compound & space group & theory & remark & energy of formation [eV/atom] \\
\hline
TiV2C2 & Immm, #71 & RPA@r2SCAN & - & -0.6 \\
Y2ZnGa3Al4 & P-4m2, #115 & r2SCAN+SOC & - & -0.4 \\
BaSrSi4 & C2221 & DFT (PBEsol) & - & -0.4 \\
CaAg3B & P-6m2, #187 & r2SCAN+SOC & - & 0.3 \\
MoVB4 & P6/mmm & OFR2 & - & -0.5 \\
WZrTi2N4 & Pmm2, #25 & HSE06 hybrid DFT & doubtful: it includes the strain energy of another functional's geometry & -1.3 \\
BeZnTe2 & I-42d & rev-vdW-DF2 & doubtful: it includes the strain energy of another functional's geometry & -0.4 \\
Ca2Zn4SiGe3 & Amm2, #38 & PET-MAD-S 1.6 (machine-learned potential) & - & -0.4 \\